When Ta2AuGa (space group Cmm2) is calculated with PBEsol, the volume is 16.8 Å³ per atom.
We ran r²SCAN on Sr4Pt (space group P2/m) and found that its volume is 46.3 Å³ per atom.